Computed values

crystal; space group; theory; result
InGa3; Cmcm, orthorhombic; r2SCAN; "indium 5s occupation number per atom 1.3; centroid of the occupied In 5s PDOS (E_F = 0) -4.13 eV; indium 5p occupation number per atom 1.4; centroid of the occupied In 5p PDOS (E_F = 0) -4.44 eV; gallium 4s occupation number per atom 1.2; centroid of the occupied Ga 4s PDOS (E_F = 0) -5.80 eV"
Sr3In9Ge2; Immm, orthorhombic; r2SCAN; "indium 5s occupation number per atom 1.2; centroid of the occupied In 5s PDOS (E_F = 0) -5.52 eV; indium 5p occupation number per atom 2.2; centroid of the occupied In 5p PDOS (E_F = 0) -3.01 eV; germanium 4s occupation number per atom 1.6; centroid of the occupied Ge 4s PDOS (E_F = 0) -7.86 eV"
ScZrPd6; P4/mmm, tetragonal; r2SCAN; "scandium 3d occupation number per atom 1.7; centroid of the occupied Sc 3d PDOS (E_F = 0) -2.61 eV; zirconium 4d occupation number per atom 2.8; centroid of the occupied Zr 4d PDOS (E_F = 0) -3.06 eV; palladium 4d occupation number per atom 9.3; centroid of the occupied Pd 4d PDOS (E_F = 0) -2.93 eV"
C4H4N2O2; Pbca, orthorhombic; r2SCAN+rVV10; "nitrogen 2p occupation number per atom 3.5; mean energy of the filled nitrogen 2p states measured from the valence band edge -2.90 eV"
Mg2NH; I41/amd, tetragonal; r2SCAN; "nitrogen 2p occupation number per atom 5.1; mean energy of the filled nitrogen 2p states measured from the valence band edge -1.34 eV; hydrogen 1s occupation number per atom 1.7; mean energy of the filled hydrogen 1s states measured from the valence band edge -3.34 eV"
K3Ge2I7; I4/mmm; r2SCAN+rVV10; "potassium 3p occupation number per atom 6.0; mean energy of the filled potassium 3p states measured from the valence band edge -14.40 eV; germanium 4s occupation number per atom 1.9; mean energy of the filled germanium 4s states measured from the valence band edge -7.27 eV; germanium 4p occupation number per atom 2.0; iodine 5p occupation number per atom 5.4"
NiAu2Zn4; I4/mmm, tetragonal; r2SCAN; "nickel 3d occupation number per atom 9.1; centroid of the occupied Ni 3d PDOS (E_F = 0) -1.70 eV; gold 5d occupation number per atom 9.8; centroid of the occupied Au 5d PDOS (E_F = 0) -5.06 eV; zinc 3d occupation number per atom 10; centroid of the occupied Zn 3d PDOS (E_F = 0) -7.45 eV"
Ca4Te3S; P2/c, monoclinic; r2SCAN+rVV10; "tellurium 5s occupation number per atom 1.8; mean energy of the filled tellurium 5s states measured from the valence band edge -10.16 eV; tellurium 5p occupation number per atom 5.4; mean energy of the filled tellurium 5p states measured from the valence band edge -1.70 eV; sulfur 3p occupation number per atom 5.4; mean energy of the filled sulfur 3p states measured from the valence band edge -2.37 eV"
Nb4S9Br8; I4mm; r2SCAN+rVV10; "niobium 4d occupation number per atom 3.9; sulfur 3p occupation number per atom 4.2; mean energy of the filled sulfur 3p states measured from the valence band edge -3.80 eV; bromine 4p occupation number per atom 5.3; mean energy of the filled bromine 4p states measured from the valence band edge -2.11 eV"
Lu2CoGe2; C2/m, monoclinic; r2SCAN; "germanium 4s occupation number per atom 1.3; centroid of the occupied Ge 4s PDOS (E_F = 0) -9.12 eV; germanium 4p occupation number per atom 3.0; centroid of the occupied Ge 4p PDOS (E_F = 0) -3.14 eV"
Ni6Rh2Pt; C2/m, monoclinic; r2SCAN; "nickel 3d occupation number per atom 8.7; centroid of the occupied Ni 3d PDOS (E_F = 0) -2.29 eV; rhodium 4d occupation number per atom 8.3; centroid of the occupied Rh 4d PDOS (E_F = 0) -3.03 eV; platinum 5d occupation number per atom 9.0; centroid of the occupied Pt 5d PDOS (E_F = 0) -3.88 eV"
ZrCuSiP; P4/nmm; r2SCAN; "zirconium 4d occupation number per atom 3.2; centroid of the occupied Zr 4d PDOS (E_F = 0) -3.22 eV; copper 3d occupation number per atom 9.7; centroid of the occupied Cu 3d PDOS (E_F = 0) -4.04 eV; silicon 3p occupation number per atom 2.8; centroid of the occupied Si 3p PDOS (E_F = 0) -3.90 eV"
Sr2Ni4GaGe3; P-4m2, tetragonal; r2SCAN; "nickel 3d occupation number per atom 8.9; centroid of the occupied Ni 3d PDOS (E_F = 0) -1.86 eV; gallium 4s occupation number per atom 1.4; centroid of the occupied Ga 4s PDOS (E_F = 0) -6.35 eV; gallium 4p occupation number per atom 2.4; centroid of the occupied Ga 4p PDOS (E_F = 0) -2.97 eV"
ScNi6Ge6; P6/mmm; r2SCAN; "scandium 3d occupation number per atom 2.1; centroid of the occupied Sc 3d PDOS (E_F = 0) -2.71 eV; nickel 3d occupation number per atom 8.9; centroid of the occupied Ni 3d PDOS (E_F = 0) -2.33 eV; germanium 4s occupation number per atom 1.5; centroid of the occupied Ge 4s PDOS (E_F = 0) -9.39 eV"
La12Ni6Sn; Im-3, cubic; r2SCAN; "lanthanum 5d occupation number per atom 2.3; centroid of the occupied La 5d PDOS (E_F = 0) -1.64 eV; lanthanum 4f occupation number per atom 0.2; centroid of the occupied La 4f PDOS (E_F = 0) -1.47 eV; nickel 3d occupation number per atom 8.8; centroid of the occupied Ni 3d PDOS (E_F = 0) -2.14 eV"
Mg5Pt6Ge; Cmmm, orthorhombic; r2SCAN; "platinum 5d occupation number per atom 9.3; centroid of the occupied Pt 5d PDOS (E_F = 0) -3.65 eV; germanium 4s occupation number per atom 1.6; centroid of the occupied Ge 4s PDOS (E_F = 0) -9.55 eV; germanium 4p occupation number per atom 3.1; centroid of the occupied Ge 4p PDOS (E_F = 0) -4.89 eV"
V2Pd8Ga; C2/m; r2SCAN; "gallium 4p occupation number per atom 2.1; centroid of the occupied Ga 4p PDOS (E_F = 0) -3.75 eV"
BaMg4Ga2; Cmmm, orthorhombic; r2SCAN; "barium 5p occupation number per atom 6.0; centroid of the occupied Ba 5p PDOS (E_F = 0) -13.51 eV; gallium 4s occupation number per atom 1.5; centroid of the occupied Ga 4s PDOS (E_F = 0) -6.03 eV; gallium 4p occupation number per atom 3.3; centroid of the occupied Ga 4p PDOS (E_F = 0) -1.77 eV"
Ta5Mo2; C2/m, monoclinic; r2SCAN; "tantalum 5d occupation number per atom 3.9; centroid of the occupied Ta 5d PDOS (E_F = 0) -1.96 eV; molybdenum 4d occupation number per atom 5.4; centroid of the occupied Mo 4d PDOS (E_F = 0) -1.99 eV"
Y3Co3Al; Cmcm, orthorhombic; r2SCAN; "yttrium 4d occupation number per atom 2.1; centroid of the occupied Y 4d PDOS (E_F = 0) -1.88 eV; cobalt 3d occupation number per atom 7.9; centroid of the occupied Co 3d PDOS (E_F = 0) -2.02 eV; aluminum 3p occupation number per atom 2.5; centroid of the occupied Al 3p PDOS (E_F = 0) -2.47 eV"
NiRuP4; P2/m; r2SCAN; "nickel 3d occupation number per atom 8.7; centroid of the occupied Ni 3d PDOS (E_F = 0) -3.47 eV; ruthenium 4d occupation number per atom 7.3; centroid of the occupied Ru 4d PDOS (E_F = 0) -3.45 eV; phosphorus 3p occupation number per atom 3.4; centroid of the occupied P 3p PDOS (E_F = 0) -4.50 eV"
La2RuRh3Ge4; P-4m2, tetragonal; r2SCAN; "rhodium 4d occupation number per atom 8.3; centroid of the occupied Rh 4d PDOS (E_F = 0) -3.04 eV; germanium 4s occupation number per atom 1.3; centroid of the occupied Ge 4s PDOS (E_F = 0) -9.36 eV; germanium 4p occupation number per atom 2.7; centroid of the occupied Ge 4p PDOS (E_F = 0) -3.56 eV"
Fr2CeCl6; P-3m1, trigonal; r2SCAN+U; "cerium 5d occupation number per atom 2.0; cerium 4f occupation number per atom 0.9; mean energy of the filled cerium 4f states measured from the valence band edge -0.58 eV; chlorine 3p occupation number per atom 5.5; mean energy of the filled chlorine 3p states measured from the valence band edge -0.86 eV"
Nb4AuC2S; P-6m2; r2SCAN; "sulfur 3p occupation number per atom 4.5; centroid of the occupied S 3p PDOS (E_F = 0) -5.92 eV"